transition-state theory on r²SCAN+rVV10 run on amorphous SiO2 of low density, one He atom, at one cell's bottleneck, in a ring of 8 Si and 8 O atoms, centred 2.31 Å from the nearest atom of the undisturbed glass, closest contact He to O 2.44 Å (remark: not checked against measurements; the glass is a bond-switching model; may be far too high, as there is hardly a barrier; uncertain by an order of magnitude or more; a real film may be far more permeable) finished: log10(P in mol/m/s/Pa) for the given cell, dilute-gas regime, 25 °C = -15.1, log10(P in mol/m/s/Pa) for the given cell, dilute-gas regime, 200 °C = -14.3, log10(P in mol/m/s/Pa) for the given cell, dilute-gas regime, 400 °C = -13.8, log10(P in mol/m/s/Pa) for the given cell, dilute-gas regime, 900 °C = -13.3
transition-state theory on r²SCAN+rVV10 run on amorphous SiOCN containing 11 atomic percent hydrogen (modeled as Si40O40N18C10H14), one Xe atom, at the limiting constriction of one cell, ringed by 11 Si, 2 C, 2 N and 7 O atoms, centre 2.32 Å from the nearest atom of the unperturbed matrix, nearest contact Xe–H at 2.56 Å (remark: not checked against measurements; the glass is a bond-switching model; may hold only below about 10^4 Pa; uncertain by an order of magnitude or more; a real film may be far more permeable) finished: log10(P in mol/m/s/Pa) for the given cell, dilute-gas regime, 25 °C = -32.8
transition-state theory on r²SCAN+rVV10 run on a-C:H with 36 at.% H (modeled as C96H54), one CO2 molecule, bottleneck of one supercell, 21-atom C ring, centered 1.52 Å from the nearest atom of the pristine host, shortest guest–host distance 1.83 Å for O···H (remark: not checked against measurements; the glass is a bond-switching model; for the intact gas, which may also react with the glass; uncertain by an order of magnitude or more; a real film may be far more permeable) finished: log10(P in mol/m/s/Pa) for the given cell, dilute-gas regime, 200 °C = -37.2, log10(P in mol/m/s/Pa) for the given cell, dilute-gas regime, 400 °C = -30.7
transition-state theory on rev-vdW-DF2 on r²SCAN+rVV10 geometries run on organosilicate glass (SiCOH) with two methyl groups to three Si (modelled as Si27C18O45H54), one H2O molecule (remark: not checked against measurements; the glass is a bond-switching model; may hold only below about 10^5 Pa; uncertain by an order of magnitude or more; a real film may be far more permeable; in some cells a lower path may be missing, or the top is approximate, as no saddle converged) finished: decadic logarithm of the gas permeability coefficient in mol/(m s Pa), low-concentration limit, 25 °C, median of 5 model cells = -14.8
transition-state theory on r²SCAN+rVV10 run on non-crystalline Al2O3, one Ne atom, at the bottleneck found in one amorphous cell, encircled by 5 Al and 5 O atoms, centered 1.81 Å from the closest unperturbed network atom, Ne and Al making the closest contact at 2.17 Å (remark: not checked against measurements; a learned potential made the glass; bonds of the glass change; uncertain by an order of magnitude or more; a real film may be far more permeable) finished: log10(P in mol/m/s/Pa) for the given cell, dilute-gas regime, 25 °C = -68.0, log10(P in mol/m/s/Pa) for the given cell, dilute-gas regime, 200 °C = -48.1, log10(P in mol/m/s/Pa) for the given cell, dilute-gas regime, 400 °C = -38.0
transition-state theory on r²SCAN+rVV10 run on amorphous SiC:H with a hydrogen content of 42 at.% (simulation cell Si40C44H60), one Kr atom (remark: not checked against measurements; the glass is a bond-switching model; uncertain by an order of magnitude or more; a real film may be far more permeable) finished: decadic logarithm of the gas permeability coefficient in mol/(m s Pa), low-concentration limit, 25 °C, median of 5 model cells = -61.9, decadic logarithm of the gas permeability coefficient in mol/(m s Pa), low-concentration limit, 200 °C, median of 5 model cells = -44.3, decadic logarithm of the gas permeability coefficient in mol/(m s Pa), low-concentration limit, 400 °C, median of 5 model cells = -35.4
transition-state theory on r²SCAN on r²SCAN+rVV10 geometries run on non-crystalline Si4O5N2, one Ar atom (remark: not checked against measurements; a learned potential made the glass; uncertain by an order of magnitude or more; a real film may be far more permeable) finished: decadic logarithm of the gas permeability coefficient in mol/(m s Pa), low-concentration limit, 25 °C, median of 5 model cells = -55.2, decadic logarithm of the gas permeability coefficient in mol/(m s Pa), low-concentration limit, 200 °C, median of 5 model cells = -40.0, decadic logarithm of the gas permeability coefficient in mol/(m s Pa), low-concentration limit, 400 °C, median of 5 model cells = -32.2, decadic logarithm of the gas permeability coefficient in mol/(m s Pa), low-concentration limit, 900 °C, median of 5 model cells = -24.4
transition-state theory on r²SCAN+rVV10 run on P-doped silica glass (PSG, atomic P/Si = 1/8, Si32P4O74 supercell), one Ar atom (remark: not checked against measurements; the glass is a bond-switching model; uncertain by an order of magnitude or more; a real film may be far more permeable) finished: decadic logarithm of the gas permeability coefficient in mol/(m s Pa), low-concentration limit, 25 °C, median of 5 model cells = -31.9, decadic logarithm of the gas permeability coefficient in mol/(m s Pa), low-concentration limit, 200 °C, median of 5 model cells = -25.3, decadic logarithm of the gas permeability coefficient in mol/(m s Pa), low-concentration limit, 400 °C, median of 5 model cells = -22.0, decadic logarithm of the gas permeability coefficient in mol/(m s Pa), low-concentration limit, 900 °C, median of 5 model cells = -18.5
transition-state theory on rev-vdW-DF2 on r²SCAN+rVV10 geometries run on amorphous hydrogenated silicon nitride (SiN:H) with 20 atomic percent hydrogen (simulation cell Si44N62H26), one NH3 molecule (remark: not checked against measurements; the glass is a bond-switching model; for the intact gas, which may also react with the glass; uncertain by an order of magnitude or more; a real film may be far more permeable; in some cells a lower path may be missing) finished: decadic logarithm of the gas permeability coefficient in mol/(m s Pa), low-concentration limit, 200 °C, median of 5 model cells = -36.4, decadic logarithm of the gas permeability coefficient in mol/(m s Pa), low-concentration limit, 400 °C, median of 5 model cells = -30.5
transition-state theory on r²SCAN+rVV10 run on fluorine-doped silicate glass (SiOF) with 7 at% F (Si36F8O68 supercell), one N2 molecule, at one supercell's bottleneck, with a closest N–F contact of 2.69 Å and its centre 2.49 Å from the nearest atom of the empty host (remark: not checked against measurements; the glass is a bond-switching model; uncertain by an order of magnitude or more; a real film may be far more permeable) finished: log10(P in mol/m/s/Pa) for the given cell, dilute-gas regime, 25 °C = -17.9, log10(P in mol/m/s/Pa) for the given cell, dilute-gas regime, 200 °C = -16.6, log10(P in mol/m/s/Pa) for the given cell, dilute-gas regime, 400 °C = -15.9, log10(P in mol/m/s/Pa) for the given cell, dilute-gas regime, 900 °C = -15.1
transition-state theory on r²SCAN+rVV10 run on hydrogenated amorphous SiCN with 39 atomic percent hydrogen (simulated as Si36N22C28H54), one H2O molecule, at the diffusion bottleneck of one model cell, within a ring of 13 silicon, 10 carbon and 3 nitrogen atoms, centred 1.92 Å from the nearest atom of the undistorted glass, with a closest contact of 1.95 Å between H and H (remark: not checked against measurements; the glass is a bond-switching model; may hold only below about 10^3 Pa; for the intact gas, which may also react with the glass; uncertain by an order of magnitude or more; a real film may be far more permeable) finished: log10(P in mol/m/s/Pa) for the given cell, dilute-gas regime, 25 °C = -18.2
transition-state theory on r²SCAN on r²SCAN+rVV10 geometries run on amorphous SiO2 containing one OH for every six silicon atoms (simulated as Si36O75H6), one Kr atom (remark: not checked against measurements; the glass is a bond-switching model; uncertain by an order of magnitude or more; a real film may be far more permeable) finished: decadic logarithm of the gas permeability coefficient in mol/(m s Pa), low-concentration limit, 200 °C, median of 5 model cells = -31.9, decadic logarithm of the gas permeability coefficient in mol/(m s Pa), low-concentration limit, 400 °C, median of 5 model cells = -26.7
transition-state theory on r²SCAN+rVV10 run on amorphous SiBCN with 8% H (modelled as Si28B24N54C8H10), one H2 molecule, at one cell's bottleneck, in a ring of 4 Si, 5 B and 9 N atoms, centred 1.78 Å from the nearest atom of the undisturbed glass, closest contact H to H 1.84 Å (remark: not checked against measurements; the glass is a bond-switching model; for the intact gas, which may also react with the glass; uncertain by an order of magnitude or more; a real film may be far more permeable) finished: log10(P in mol/m/s/Pa) for the given cell, dilute-gas regime, 25 °C = -15.5, log10(P in mol/m/s/Pa) for the given cell, dilute-gas regime, 200 °C = -14.4, log10(P in mol/m/s/Pa) for the given cell, dilute-gas regime, 400 °C = -13.9
transition-state theory on r²SCAN+rVV10 run on hydrogenated amorphous SiCN with 21 atomic percent hydrogen (simulated as Si46N32C26H28), one HF molecule, at the diffusion bottleneck of one model cell, within a ring of 10 silicon, 4 carbon and 6 nitrogen atoms, centred 2.23 Å from the nearest atom of the undistorted glass, with a closest contact of 2.03 Å between H and H (remark: not checked against measurements; the glass is a bond-switching model; for the intact gas, which may also react with the glass; uncertain by an order of magnitude or more; a real film may be far more permeable) finished: log10(P in mol/m/s/Pa) for the given cell, dilute-gas regime, 200 °C = -10.9, log10(P in mol/m/s/Pa) for the given cell, dilute-gas regime, 400 °C = -11.8
transition-state theory on rev-vdW-DF2 on r²SCAN+rVV10 geometries run on amorphous silicon oxycarbide with 9% C and no H (modelled as Si42C10O64), one HCl molecule (remark: not checked against measurements; the glass is a bond-switching model; may hold only below about 10^4 Pa; for the intact gas, which may also react with the glass; uncertain by an order of magnitude or more; a real film may be far more permeable; in some cells the top is approximate, as no saddle converged) finished: decadic logarithm of the gas permeability coefficient in mol/(m s Pa), low-concentration limit, 25 °C, median of 5 model cells = -29.0